Calculated properties

| Crystal | Method | Static εr | experimental value |
|---|---|---|---|
| w-BN | DFT-PBE | 6.9 | BN (phase not stated): static permittivity 7.1 |